First-principles data

## SiO2 (P6222)
non-SCC DFTB (tight binding) results
E − E(C2/c): 4.72 meV/atom